DFT results

| Formula | Symmetry | Theory | Remark | Theoretical VBM–CBM gap [eV] |
|---|---|---|---|---|
| CaRhB4 | Cmmm | DFT-r2SCAN | - | 0.00 |
| tetragonal AgCu2Mg2Sc5 | P4/mbm, No. 127 | DFT-r2SCAN | - | 0.00 |
| orthorhombic Sn2Cs2ICl5 | Amm2, No. 38 | DFT-HSE06 | - | 1.55 |
| tetragonal PaCrGe2O8 | I-4m2, No. 119 | DFT-HSE06 | - | 3.10 |
| triclinic Ca2(BO3)(OH)·H2O | P1, No. 1 | DFT-r2SCAN | - | 4.82 |
| Ce3NdPm2N6 | C2/m | DFT-HSE06 | 4f levels left out | 0.00 |
| SrCo(PO4)2 | C2/m | DFT-HSE06 | - | 2.05 |
| orthorhombic TlCs | Fddd, No. 70 | DFT-HSE06 | - | 0.53 |
| BaAu4Sn | C2/m | DFT-r2SCAN | - | 0.00 |
| Ra3Cr2H12 | P-3m1 | DFT-HSE06 | - | 4.46 |
| hexagonal ZnCuAs | P63mc, No. 186 | DFT-HSE06 | - | 0.09 |
| monoclinic TiInCu3S4 | P21/m, No. 11 | DFT-r2SCAN | - | 1.37 |
| orthorhombic VLi2Br2Cl2 | Cmmm, No. 65 | DFT-HSE06 | - | 4.32 |
| triclinic C10H14F6N2O4V2 | P-1, No. 2 | r2SCAN+rVV10 | - | 0.53 |
| tetragonal MnK2I5 | I4mm, No. 107 | DFT-HSE06 | - | 0.17 |
| trigonal SnThCl6 | P-31c, No. 163 | DFT-HSE06 | - | 3.96 |